Cu(100) (clean surface), reaction Ru(tmm)(CO)3 → Ru(tmm)(CO)2* + CO* (Ru(tmm)(CO)3 = tricarbonyl(trimethylenemethane)ruthenium), cell footprint 1.01 nm² | optB88-vdW//r2SCAN+rVV10 (remark: r2SCAN+rVV10 missed its lab check on barriers; a higher saddle may lie on the way) | transition-state energy (relative to the separated reactants): -0.47 eV
W(110) (clean surface), reaction WF6 → WF5* + F* at a full inhibitor layer of acetic acid (bound by AcOH → C2H3O2* + ½ H2; 7.4 per nm²), less one molecule per cell,, cell footprint 1.48 nm² | r2SCAN+rVV10 (remark: not checked against measurements; from a constrained structure, not a true saddle; the inhibitors move aside, over an unknown barrier) | transition-state energy (relative to the separated reactants): 0.93 eV | shift of the transition-state energy by the inhibitor (inhibited less uninhibited surface, each at its best site): 3.03 eV
amino-functionalized HfO<sub>2</sub>(001) (monoclinic phase, μ-NH<sub>2</sub> coverage 3.8/nm², μ-OH coverage 3.8/nm²), reaction MoCl5 → MoCl4* + Cl*, cell footprint 1.06 nm² | optB88-vdW//r2SCAN+rVV10 (remark: r2SCAN+rVV10 missed its lab check on barriers; a higher saddle may lie on the way; an unconfirmed saddle; the saddle may be that of another motion; the slab has a lower form) | transition-state energy (relative to the separated reactants): -1.65 eV
amorphous SiO<sub>2</sub> surface with an OH density of 4.1 nm⁻², reaction [C6H6O3P]* + Ru(tmm)(CO)3 → [C6H6O3P]Ru(tmm)(CO)2* + CO (Ru(tmm)(CO)3 = tricarbonyl(trimethylenemethane)ruthenium) at a full inhibitor layer of phenylphosphonic acid (bound by PhPO3H2 + OH* → PC6H6O3* + H2O; 3.4 per nm²), cell footprint 1.45 nm² | HSE06-D3(BJ)//r2SCAN+rVV10 (remark: not checked against measurements; an unconfirmed saddle; one patch of a glass that a learned potential made; the slab has a lower form) | transition-state energy (relative to the separated reactants): 1.29 eV | activation barrier (from the adsorbed state): 1.88 eV